## Cu2Sb4Sr3Zn2 (space group P-3m1, no. 164)
r²SCAN results
calculated gap between filled and empty levels: 0.000 eV

## Al4CO4 (space group Cmc21, no. 36), Nb on the Al site (Nb_Al) (site 3 of 3), 12.5% Nb doping
HISS results
calculated gap between filled and empty levels: 2.297 eV
net spin moment of the cell: 2 μB

## Cu2HgS4Sn (space group I-42m, no. 121), Li on the Hg site (Li_Hg), site fraction 1/4
LDA results
calculated gap between filled and empty levels: 0.000 eV

## HfO6Sr2Ti (space group C2/m, no. 12), Ta on the Ti site (Ta_Ti), site fraction 1/4
DD-RSH-CAM results
calculated gap between filled and empty levels: 0.000 eV

## AuI4NaO12 (space group P1, no. 1), Ge on the I site (Ge_I) (site 2 of 4), site fraction 1/8
r2SCAN+D3(BJ)-ATM results
calculated gap between filled and empty levels: 0.807 eV

## AlLa3NiS7 (space group P63, no. 173), Bi on the Ni site (Bi_Ni), site fraction 1/4
HSE06 results
remark: not the ground state
calculated gap between filled and empty levels: 1.559 eV
net spin moment of the cell: 5 μB
largest spin moment on one atom: 1.533 μB

## Ba2LaNbO6 (space group C2/m, no. 12), Ag on the Nb site (Ag_Nb), site fraction 1/4
revPBE0 results
calculated gap between filled and empty levels: 2.676 eV

## RuAsP (space group P2/m)
HLE17 results
calculated gap between filled and empty levels: 0.128 eV

## Zn3V2O8 (space group Cmce), Br substituting for O (4-fold site), 1 in 16
HSE06 results
calculated gap between filled and empty levels: 2.588 eV
net spin moment of the cell: 1 μB
largest spin moment on one atom: 0.939 μB

## As4CdSn2Zn (space group I-4, no. 82), In on the Zn site (In_Zn), site fraction 1/5
BEEF-vdW results
calculated gap between filled and empty levels: 0.000 eV

## Si10C9Br (space group Cm), close pair
HSE06 results
remark: doubtful: the cells may differ in a second way, such as a distortion that only some of them made, so their differences needn't come from the stated change
calculated gap between filled and empty levels: 0.000 eV

## MgTiO3 (space group P-1), neutral Ti vacancy, 30-atom cell
DD-RSH-CAM results
calculated gap between filled and empty levels: 2.564 eV
net spin moment of the cell: 4 μB
largest spin moment on one atom: 1.364 μB